Computed values

Calculations on the neutral Sc vacancy in ScIr₂NiB (P4/mmm) (30-atom cell, from the pure elements) with LDA (remark: doubtful: it includes the strain energy of another functional's geometry) yield a formation energy of 6.43 eV. Calculations on a neutral N interstitial in BaAu11Zn (P-1) (26-atom cell, from the pure elements) with SOGGA (remark: doubtful: it includes the strain energy of another functional's geometry) yield a formation energy of 2.10 eV. With BEEF-vdW, we obtain for the neutral Rb vacancy (4-fold site) in Rb₃PtO₄ (I4/mmm) (32-atom cell, from the pure elements) (remark: doubtful: it includes the strain energy of another functional's geometry) a formation energy of 2.59 eV. With r2SCAN+D3(BJ)-ATM, we obtain for neutral S on the Mo site in WMo₂S₆ (Cm) (36-atom cell, from the pure elements) (remark: doubtful: it includes the strain energy of another functional's geometry) a formation energy of 6.39 eV. With HSE06+D3(BJ), we obtain for a neutral S vacancy (site 3 of 3) in WMoS3Se (Imm2) (24-atom cell, from the pure elements) (remark: doubtful: it includes the strain energy of another functional's geometry) a formation energy of 4.00 eV. With r2SCAN, we obtain for the neutral N vacancy in In₂Al₂NP₃ (P3m1) (32-atom cell, from the pure elements) a formation energy of 0.92 eV. Calculations on the neutral S vacancy (next to 3 Ta) in Hf₂TaS₂Se₄ (P3m1) (36-atom cell, from the pure elements) with rVV10 yield a formation energy of 2.79 eV. With MS0, we obtain for neutral As on the Co site (12-fold site) in CrCo₅As (P4/mmm) (28-atom cell, from the pure elements) (remark: doubtful: it includes the strain energy of another functional's geometry) a formation energy of 1.57 eV.